SnPtS2Se2 [Pm, monoclinic], two-dimensional crystal, 2-layer | DFT-LDA (remark: doubtful) | conduction band minimum below the vacuum level: 4.75 eV
2H-plumbous iodide, two-dimensional crystal, 2-layer | HSE06@PBE | conduction band minimum below the vacuum level: 3.60 eV
ordered Sb2Se1.5Te1.5 [P2/m, monoclinic], two-dimensional crystal, 2-layer | rev-vdW-DF2 | conduction band minimum below the vacuum level: 4.94 eV
γ-gallium monoselenide [R3m, rhombohedral], two-dimensional crystal, 2-layer | vdW-DF | conduction band minimum below the vacuum level: 3.97 eV [measured: GaSe (phase not stated): electron affinity 3.35 eV]
BiSb3TeSe5, sheet | GGA-PBEsol | conduction band minimum below the vacuum level: 4.92 eV
ordered ZrNCl0.5Br0.5 [R3m, rhombohedral], two-dimensional crystal, 2-layer | PBE+D3(BJ) (remark: doubtful) | conduction band minimum below the vacuum level: 5.11 eV
Mo3Se2STe3, two-dimensional crystal | HSE06@PBE (remark: doubtful) | conduction band minimum below the vacuum level: 3.13 eV
SbInSeTe2 [R3m, rhombohedral], two-dimensional crystal, 1 ML | PBE+D3(BJ) (remark: doubtful) | conduction band minimum below the vacuum level: 4.27 eV
corundum-type In2O3 [R-3c], (0001) surface, 12.1 Å film | revPBE | conduction band minimum below the vacuum level: 4.76 eV [measured: In2O3 (Ia-3): electron affinity 4.45 eV]
KF, (001) film, about 14 Å thick, with Ag for the outermost K | r2SCAN meta-GGA | conduction band minimum below the vacuum level: 4.21 eV
ordered In0.2Ga0.8P0.6As0.4 [Cm, monoclinic], (0 1 0) surface plane, 5.9 Å thick | HSE06@PBE | conduction band minimum below the vacuum level: 4.61 eV
BaLa2HfO6, (001) film, about 9 Å thick (on the ordered crystal's own axes), with Y for the outermost La | GGA-PBE | conduction band minimum below the vacuum level: 1.54 eV